DFT results

ordered Zr0.5Hf0.5Ru (Fm-3m), in the ZrNbRu2 lattice by PBEsol => λ_e-ph 0.150, 300 K electron mean free path 35.97 nm
MnP-type nickel monosilicide (Pnma), +4.5% biaxial strain parallel to (001) by r2SCAN => λ_e-ph 0.245, 300 K electron mean free path 13.16 nm